DFT results

Crystal, Case, Theory, Remark, Formation energy ΔE_f with the Fermi level at the center of the bandgap [eV]
rhombohedral YOF, "vanadium substituting for yttrium, in the growth that favours it most, with chemical potentials relative to the elements of -0.57 eV for V and -3.81 eV for Y", r2SCAN with HSE06 band edges, not checked against measurements, 1.26